Computed values

| Compound | Space group | System | Method | Remark | Result |
|---|---|---|---|---|---|
| LaMgSn2 | I-42m | - | DFT (r2SCAN) | - | modulus of rigidity (G) 37 GPa; elastic modulus (E) 92 GPa |
| AgBe7Mg8P32Si16 | I-4 | - | DFT (r2SCAN) | the magnetic order is undecided | maximum local magnetic moment 0.09 μB; net magnetization 0.01 T |
| H2Mg5O6 | P-3m1 | - | hybrid DFT (HSE06) | - | calculated band-gap energy 6.01 eV |
| CaGe2Ni(131) surface | Cmcm | spin-unpolarized | DFT (r2SCAN) | - | workfunction 3.98 eV |
| β-CrHgO4 | - | - | derived from HSE06, and from the study of doping limits (r2SCAN, against HSE06's band edges) | - | width of the Fermi-level window between the doping limits 1.42 eV |
| Mn2Pd7Sn3 | P-3m1 | - | DFT (r2SCAN) | the magnetic order is undecided | magnetic moment 0.74 μB/atom |
| In2S4Te | I4/m | - | DFT (r2SCAN) | - | bulk modulus K 21 GPa |
| Ni2Sc7Te2 | Imm2 | - | r2SCAN+rVV10 | - | formation energy from the elements -0.70 eV/atom |